DFT-LDA gives IrPtCu9Al [Imm2, No. 44] (-1.5% biaxial strain parallel to (001)) a longest center-to-vertex distance in the Pt coordination polyhedron of 2.599 Å and a strain perpendicular to the (001) plane of 2.335 %.

r2SCAN meta-GGA predicts that Pt5Se4 [P21/c, No. 14] (-1.5% biaxial strain parallel to (001)) has a longest center-to-vertex distance in the Pt coordination polyhedron of 2.692 Å and a strain perpendicular to the (001) plane of 1.502 %.

DFT (PBE) predicts that PtNiAl2 [Pmn21, No. 31] (+1% biaxial strain parallel to (100)) has a longest center-to-vertex distance in the Pt coordination polyhedron of 2.817 Å and a strain perpendicular to the (100) plane of -0.891 %.

DFT (PBE) predicts that Pt2TaSi [Pmc21, No. 26] (+0.75% strain applied along the [001] axis) has a longest center-to-vertex distance in the Pt coordination polyhedron of 2.993 Å and a mean ε_trans of -0.161 %.

DFT (PBEsol) gives MnP-type PtSi (+1% strain applied along the [010] axis) a longest center-to-vertex distance in the Pt coordination polyhedron of 2.902 Å and a mean ε_trans of -0.338 %.

DFT (PBEsol) gives PtPd2Ni5Si8 [Pm, No. 6] (-1.5% biaxial strain parallel to (100)) a longest center-to-vertex distance in the Pt coordination polyhedron of 2.792 Å and a strain perpendicular to the (100) plane of 1.398 %.

DFT (PBEsol) gives Pt2Ni2GeSi3 [Pm, No. 6] (-0.8% biaxial strain parallel to (001)) a longest center-to-vertex distance in the Pt coordination polyhedron of 2.942 Å and a strain perpendicular to the (001) plane of 0.900 %.

r2SCAN+D3(BJ) gives Pt4SSe4Te3 [Cm, No. 8] (+3.6% biaxial strain parallel to (001)) a longest center-to-vertex distance in the Pt coordination polyhedron of 2.686 Å.

DFT (PBE) predicts that MnPt3O8 [C2/m] (+1.5% biaxial strain in the (001) plane) has a longest center-to-vertex distance in the Pt coordination polyhedron of 2.048 Å and a strain perpendicular to the (001) plane of -1.823 %.

r2SCAN meta-GGA predicts that HfPtSe2Te2 [P2/m] (at 1.5 GPa) has a longest center-to-vertex distance in the Pt coordination polyhedron of 2.759 Å and a volume change of -5.880 %.

DFT (PBEsol) gives Pt5NiGe3Si [Amm2, No. 38] a longest center-to-vertex distance in the Pt coordination polyhedron of 2.979 Å.

DFT (PBE) gives TiCo2PtSi4 [Pm, No. 6] (-2% strain applied along the [100] axis) a longest center-to-vertex distance in the Pt coordination polyhedron of 2.905 Å and a mean ε_trans of 1.089 %.

DFT (PBEsol) predicts that PtCu3Al6 [Pm] (+2% uniaxial strain along [001]) has a longest center-to-vertex distance in the Pt coordination polyhedron of 2.949 Å and a mean ε_trans of -0.597 %.

r2SCAN meta-GGA predicts that LaYPt4Si4 [Cmmm, No. 65] (+1% strain applied along the [100] axis) has a longest center-to-vertex distance in the Pt coordination polyhedron of 2.736 Å and a mean ε_trans of -0.421 %.

r2SCAN meta-GGA predicts that Pt8GeSi7 [Pm, No. 6] (-0.75% biaxial strain parallel to (010)) has a longest center-to-vertex distance in the Pt coordination polyhedron of 2.987 Å and a strain perpendicular to the (010) plane of 0.900 %.

DFT (PBE) gives MnP-type PtGe [Pnma] (-1% uniaxial strain along [010]) a longest center-to-vertex distance in the Pt coordination polyhedron of 3.028 Å and a mean ε_trans of 0.385 %.

DFT (PBE) gives Pt4GeSi3 [Pm, No. 6] (-1% biaxial strain parallel to (001)) a longest center-to-vertex distance in the Pt coordination polyhedron of 3.041 Å and a strain perpendicular to the (001) plane of 1.015 %.

DFT (PBE) gives PtNi7Si8 [Cm] (-1.5% uniaxial strain along [010]) a longest center-to-vertex distance in the Pt coordination polyhedron of 2.753 Å and a mean ε_trans of 0.656 %.

DFT (PBEsol) gives CoPt3Ni4Si8 [Cm, No. 8] (-1.5% strain applied along the [001] axis) a longest center-to-vertex distance in the Pt coordination polyhedron of 2.851 Å and a mean ε_trans of 0.498 %.

DFT (PBEsol) predicts that Ru2PtNiGe4 [Pm] (-1% uniaxial strain along [100]) has a longest center-to-vertex distance in the Pt coordination polyhedron of 3.224 Å and a mean ε_trans of 0.454 %.

DFT (PBEsol) predicts that Pt3Ta2Se8 [Pbam] (-1% biaxial strain in the (001) plane) has a longest center-to-vertex distance in the Pt coordination polyhedron of 2.883 Å and a strain perpendicular to the (001) plane of 0.228 %.

DFT-LDA gives K2PtSeS [Pmmm, No. 47] a longest center-to-vertex distance in the Pt coordination polyhedron of 2.443 Å.

r2SCAN+rVV10 gives WPtS2Se2 [C2/m, No. 12] (under an applied pressure of 2 GPa) a longest center-to-vertex distance in the Pt coordination polyhedron of 2.541 Å and a volume change of -4.703 %.

DFT (PBEsol) predicts that PtCuAl2 [P2/m, No. 10] (-1.5% biaxial strain parallel to (001)) has a longest center-to-vertex distance in the Pt coordination polyhedron of 2.800 Å and a strain perpendicular to the (001) plane of 1.454 %.

DFT (PBE) predicts that Ru4PtCu4Al3 [Cm] (+2% biaxial strain in the (001) plane) has a longest center-to-vertex distance in the Pt coordination polyhedron of 2.610 Å and a strain perpendicular to the (001) plane of -2.246 %.

r2SCAN meta-GGA gives PtPd3Ge2Si2 [Pm] (at 2 GPa) a longest center-to-vertex distance in the Pt coordination polyhedron of 2.950 Å and a volume change of -1.257 %.

DFT (PBE) predicts that IrPt4Al7 [P2/m, No. 10] (under an applied pressure of 8 GPa) has a longest center-to-vertex distance in the Pt coordination polyhedron of 2.957 Å and a volume change of -5.293 %.

DFT (PBE) predicts that Mn2Fe3Pt4Ni3 [Amm2, No. 38] (+1.5% strain applied along the [001] axis) has a longest center-to-vertex distance in the Pt coordination polyhedron of 2.746 Å and a mean ε_trans of -0.478 %.

DFT (PBEsol) predicts that La2PtAu [Amm2, No. 38] has a longest center-to-vertex distance in the Pt coordination polyhedron of 3.235 Å.

DFT (PBE) predicts that FePtPdNi [Pmmm, No. 47] (+2.4% biaxial strain parallel to (010)) has a longest center-to-vertex distance in the Pt coordination polyhedron of 2.730 Å and a strain perpendicular to the (010) plane of -2.757 %.

DFT (PBE) predicts that Ru5Pt3Ag2 [Cmmm, No. 65] (-3% strain applied along the [100] axis) has a longest center-to-vertex distance in the Pt coordination polyhedron of 2.852 Å and a mean ε_trans of 1.150 %.

r2SCAN meta-GGA gives CoPt2NiSi4 [Pm, No. 6] (-1% biaxial strain parallel to (010)) a longest center-to-vertex distance in the Pt coordination polyhedron of 2.905 Å and a strain perpendicular to the (010) plane of 1.267 %.